Computed values

At the r2SCAN+rVV10//rev-vdW-DF2 level, SiF4 adsorbed on the Ir (100) facet (remark: the same calculation in rev-vdW-DF2 missed its lab check) shows an adsorption energy (negative if bound) of -0.32 eV and a formation energy (against HF(g), SiH4(g) and H2(g)) of -5.85 eV.
At the r2SCAN+rVV10 on rev-vdW-DF2 geometries level, an ordered monolayer of the alcohol C12H26O (R-OH → RO* + ½ H2, R = dodecyl) on pristine Ag(111) (5.56 molecules per nm², 2 per cell) (remark: this kind of calculation missed its lab check; such changes were mostly too negative) shows a change in work function on coating of -0.63 eV.
At the HSE06 ΔSCF on r2SCAN geometries level, Ca on Al's site next to S on N's site in wurtzite AlN (P63mc) (charge 0, atom: Al with 3 N at 1.85 to 1.87 Å and 1 S at 2.18 Å, 2.2 Å from the defect) (remark: such values missed their lab check, which had only other elements) shows a core-level Al 2p binding-energy shift (relative to the perfect crystal) of 0.28 eV.
According to HISS, near-interface V_O, a-Al2O3 on bixbyite In2O3(001) (1.1 Å into the amorphous Al2O3 from interface 2, at a site bonded to 3 Al + 1 In) (remark: one site in one model; one charge is only metastable; a nearby site is lower; a lower state of another sort isn't counted; not converged with the cell's size; a charge may be bound only by the small cell; a lower structure may be missing; the same calculation in HSE06 missed its lab check) has a transition level above valence band of bixbyite In2O3 (+2/+1) of 5.17 eV.
According to LAK on r2SCAN geometries, an O atom (bonded to 3 In and 1 Zn at 2.02 to 2.29 Å) in amorphous oxide of In and Zn in the atomic ratio 5:1 (defect-free, quenched sample 6) (remark: such values missed their lab check; a learned potential made the glass) has a quadrupole coupling C_Q of ¹⁷O of 3.36 MHz.
According to HSE06, a substitutional As dopant paired with interstitial N in diamond cubic Si (Fd-3m, cubic) (net spin 1 μB at charge +1 and 0 μB at charge 0) (remark: one charge is never the lowest (negative U); such energies were too low in their lab check) has a vertical emission energy if radiative (electron capture at charge +1) of 0.60 eV and a vertical photoionization energy (hole release from charge +1) of 0.55 eV.
At the LAK on r2SCAN geometries level, an O atom (bonded to 3 In and 1 Ga; 3.83 Å from the defect) at interstitial H (charge -1; as a hydroxyl; nearest metals Ga at 2.6 Å, In at 2.7 Å, In at 2.9 Å, In at 2.9 Å and Ga at 2.9 Å) in amorphous oxide of In and Ga in the atomic ratio 1:1 (remark: such values missed their lab check; a learned potential made the glass; metals trap two of the electrons, and in HSE06 such forms are almost never as stable as charge +1) shows a quadrupole coupling C_Q of ¹⁷O of -1.35 MHz.
At the r2SCAN + transition-state theory with a kT/h prefactor level, an oxygen vacancy close to the interface between amorphous SiO2 and (-201) β-Ga2O3 (6.1 Å into the β-Ga2O3 from interface 1, total charge +2, reaction: H in the O vacancy + H on a nearby anion → the vacancy + H2) (remark: one path at one site in one model; not checked against measurements) shows a log10 of the zero-point-corrected forward rate per second (at 125 °C) of 1.3, a log10 of the zero-point-corrected forward rate per second (at 400 °C) of 6.3, a log10 of the zero-point-corrected reverse rate per second (at 125 °C) of 7.5 and a log10 of the zero-point-corrected reverse rate per second (at 400 °C) of 10.0.